amorphous 3:1:1 indium-gallium-zinc oxide, In atom (bonded to 5 O; 3.16 Å from the defect) at an O vacancy (charge +2; the missing O was bonded to 3 In; nearest metals In at 2.4 Å, In at 2.5 Å, In at 3.0 Å, Zn at 3.1 Å and In at 3.2 Å) | r²SCAN (remark: not checked against measurements; a learned potential made the glass; without the cell's charged background, about 0.2 eV higher per unit of positive charge; with the core hole its sign may differ) | initial-state In 1s core-level binding energy shift relative to the In average in the defect-free film: 0.35 eV | initial-state contribution to the In 1s binding energy shift, referenced to the same atom with no defect present: 0.04 eV
amorphous 4:1:1 indium-gallium-zinc oxide, In atom (bonded to 6 O; 2.68 Å from the defect) at interstitial H (charge +1; as a hydroxyl; nearest metals In at 2.5 Å, In at 2.6 Å, In at 2.6 Å, In at 2.7 Å and Ga at 2.8 Å) | r²SCAN (remark: not checked against measurements; a learned potential made the glass; without the cell's charged background, about 0.2 eV higher per unit of positive charge; with the core hole its sign may differ) | initial-state In 1s core-level binding energy shift relative to the In average in the defect-free film: -0.06 eV | initial-state contribution to the In 1s binding energy shift, referenced to the same atom with no defect present: 0.09 eV
amorphous In-Ga-Zn oxide (In:Ga:Zn = 4:2:3), In atom (bonded to 5 O; to 6 O without the defect; 2.45 Å from the defect) at an O vacancy (charge 0; the missing O was bonded to 1 In, 1 Ga and 1 Zn; nearest metals Ga at 1.7 Å, Zn at 1.9 Å, In at 2.4 Å, Zn at 3.0 Å and Zn at 3.5 Å) | r²SCAN (remark: not checked against measurements; a learned potential made the glass; with the core hole its sign may differ) | initial-state In 1s core-level binding energy shift relative to the In average in the defect-free film: 0.58 eV | initial-state contribution to the In 1s binding energy shift, referenced to the same atom with no defect present: 0.35 eV
amorphous InGaZnO<sub>4</sub>, In atom (bonded to 6 O; 3.23 Å from the defect) at an O vacancy with one H 4.1 Å away (charge -1; as H on metal; the missing O was bonded to 2 Ga and 1 Zn; the metals nearest to the vacant site are In at 2.0 Å, In at 2.1 Å, In at 2.4 Å, Ga at 2.8 Å and Ga at 3.5 Å) | r²SCAN (remark: not checked against measurements; a learned potential made the glass; it may ionize in a larger cell; metals trap two of the electrons, and in HSE06 such forms are almost never as stable as charge +1; without the cell's charged background, about 0.2 eV higher per unit of positive charge; with the core hole its sign may differ) | initial-state In 1s core-level binding energy shift relative to the In average in the defect-free film: -0.41 eV | initial-state contribution to the In 1s binding energy shift, referenced to the same atom with no defect present: -0.20 eV
amorphous In-Ga-Zn oxide (In:Ga:Zn = 3:1:2), In atom (with a share of the trapped electrons; neighbours O at 2.15, 2.16, 2.22 and 2.22 Å; nearest metal In at 2.73 Å; 2.15 Å from the defect) at an O vacancy holding one H (charge -1; as H on metal; the missing O was bonded to 3 In and 1 Ga; nearest metals In at 2.0 Å, Ga at 2.1 Å, In at 2.2 Å, In at 2.2 Å and Zn at 3.3 Å) | r²SCAN (remark: not checked against measurements; a learned potential made the glass; it may ionize in a larger cell; metals trap two of the electrons, and in HSE06 such forms are almost never as stable as charge +1; without the cell's charged background, about 0.2 eV higher per unit of positive charge; with the core hole its sign may differ) | initial-state In 1s core-level binding energy shift relative to the In average in the defect-free film: 0.14 eV | initial-state contribution to the In 1s binding energy shift, referenced to the same atom with no defect present: -0.11 eV
amorphous In-Zn oxide (In:Zn = 1:5), In atom (bonded to 5 O; 3.38 Å from the defect) at an O vacancy holding two H (charge 0; as two H on metals; the missing O was bonded to 4 Zn; nearest metals Zn at 1.9 Å, Zn at 1.9 Å, Zn at 2.3 Å, Zn at 2.4 Å and Zn at 3.1 Å) | r²SCAN (remark: not checked against measurements; a learned potential made the glass; with the core hole its sign may differ) | initial-state In 1s core-level binding energy shift relative to the In average in the defect-free film: 0.19 eV | initial-state contribution to the In 1s binding energy shift, referenced to the same atom with no defect present: 0.00 eV
amorphous InZnO_x (In/Zn = 2/1), In atom (bonded to 6 O; 3.32 Å from the defect) at interstitial H (charge -1; as H on metal; nearest metals Zn at 1.6 Å, Zn at 1.8 Å, Zn at 2.9 Å, In at 2.9 Å and In at 3.1 Å) | r²SCAN (remark: not checked against measurements; a learned potential made the glass; usually not the lowest form at this charge; without the cell's charged background, about 0.2 eV higher per unit of positive charge; with the core hole its sign may differ) | initial-state In 1s core-level binding energy shift relative to the In average in the defect-free film: -0.15 eV | initial-state contribution to the In 1s binding energy shift, referenced to the same atom with no defect present: 0.04 eV
amorphous 5:1:6 indium-gallium-zinc oxide, In atom (bonded to 5 O; 3.46 Å from the defect) at an O vacancy (charge +2; the missing O was bonded to 2 In and 1 Ga; nearest metals Ga at 1.8 Å, In at 2.4 Å, In at 2.6 Å, Zn at 3.2 Å and In at 3.5 Å) | r²SCAN (remark: not checked against measurements; a learned potential made the glass; without the cell's charged background, about 0.2 eV higher per unit of positive charge; with the core hole its sign may differ) | initial-state In 1s core-level binding energy shift relative to the In average in the defect-free film: 0.26 eV | initial-state contribution to the In 1s binding energy shift, referenced to the same atom with no defect present: 0.17 eV